Calculated properties

[ωB97M(2)//PBE0-D3(BJ)] the gas-phase reaction [Ag(OtBu)]2 → 2 Ag(OtBu) (remark: not checked against measurements): dissociation enthalpy ΔH at 298 K = 191.7 kJ/mol